Calculated properties

When Be on B's site in Sr7Hf(BO3)6 (R-3) (in the growth that favours it most) is calculated with r²SCAN with HSE06 band edges, the ΔHf (EF = E_VBM + Eg/2) is 0.85 eV.
We ran DFT-r2SCAN on the (1 1 0) face of InLa3O6 (Cmc21, orthorhombic) (terminated by O over La) and found that its vertical relaxation of surface oxygen (negative towards the centre of the slab) is -0.31 Å.
We ran r²SCAN+rVV10 with HSE06 band edges on a vacant nitrogen site (Va(N)) in LiNH7B (Pnma, orthorhombic) (reservoirs: phases into which the host would decompose) and found that its energy of formation for net charge +1 with the electron chemical potential at the VBM is -2.09 eV, its energy of formation for net charge 0 with the electron chemical potential at the VBM is 2.65 eV and its energy of formation for net charge -1 with the electron chemical potential at the VBM is 6.69 eV.
We ran PBE0 on a complex of a fluorine interstitial and a hydrogen interstitial (F(i)–H(i)) in alpha-quartz SiO2 and found that its donor level (+1/0) above Ev is 0.50 eV and its transition level (0/−2) above Ev is 6.92 eV.
When InGeSe3 (P-31m, trigonal) is calculated with r²SCAN+rVV10, the energy per unit area required to peel a layer from the bulk is 16.4 meV/Å^2, the layer exfoliation energy (ΔE_exf) is 62 meV/atom, the exfoliation energy E_exf referenced to a more stable stacking sequence is 17.0 meV/Å^2 and the ionization potential of the 2D sheet is 6.29 eV.
We ran DFT-HSE06 on a vacant oxygen site (Va(O)) in In2BaO4 (P21/m, monoclinic) (Wyckoff 2e, x = 0.64, y = 0.25, z = 0.07) (remark: further charges may be stable) and found that its double donor level (+2/+1) above Ev is 2.72 eV, its double donor level (+2/+1) below Ec is 0.99 eV, its donor level (+1/0) above Ev is 2.84 eV and its donor ionization energy (+1/0) is 0.86 eV.
When the (10-14) face of ilmenite-type SnMgO3 (R-3, rhombohedral) (terminated by a half-occupied layer of O over 2 O and MgSn) is calculated with DFT-r2SCAN, the specific surface energy is 1.31 J m-2.
When C on Si's site next to Ti on Si's site in beta-Si3N4 (P63/m) is calculated with DFT-HSE06, the triple acceptor level (−2/−3) above Ev is 4.92 eV and the triple acceptor level (−2/−3) below Ec is 0.86 eV.
When a complex of a hafnium atom occupying an indium lattice site and a vacant indium site (Hf(In)–Va(In)) in bixbyite In2O3 (Ia-3, cubic) is calculated with PBE0 (remark: Hf_In–v_In(+2) can rearrange into a lower defect; the host may rearrange around Hf_In–v_In(+2); the host may rearrange around v_In(+1)), the binding energy (positive = bound) for Hf(In)^• + Va(In)^• ⇌ (Hf(In)-Va(In))^•• is 0.20 eV.
We ran DFT-HSE06 on the (001) surface of Nd2Te3 (Pnma) (ending in half a plane of Nd over Te, from the bulk band edges) (remark: 4f levels left out) and found that its ionization potential (IP) is 4.48 eV.
We ran DFT-HSE06 on Si on Mg's site in Ba4MgSi2N6 (Fddd) (remark: further charges may be stable) and found that its transition level (+2/0) above Ev is 1.68 eV and its transition level (+2/0) below Ec is 0.87 eV.
We ran CCSD(T) embedded in RPA+ on migration of the copper interstitial in MgO (rock-salt, +1 charge state) (remark: this method missed its lab check) and found that its ΔEm for three-dimensional migration is 0.34 eV.